DFT results

Ag(001)/PbTiO3(001)/SrRuO3(001) capacitor, listed top to bottom, with SrO-ended SrRuO3 and tetragonal P4mm PbTiO3, in short circuit, 17 cation planes thick, ending in TiO2, cubic perovskite SrRuO3 and fcc Ag strained to fit the film, abrupt single-domain model, polarized away from the top interface, at the interface that the polarization points toward | r2SCAN+rVV10 (remark: not checked against measurements; the top electrode is strained by up to 5.0%) | areal density of contacts between titanium in the film and oxygen in the electrode: 6.6 per nm² | smallest interatomic separation between film-side Ti and electrode-side O: 1.80 Å | average Ti–O contact length (Ti in the film, O in the electrode): 1.80 Å | areal density of contacts between oxygen in the film and strontium in the electrode: 26.6 per nm² | smallest interatomic separation between film-side O and electrode-side Sr: 2.97 Å | average O–Sr contact length (O in the film, Sr in the electrode): 2.97 Å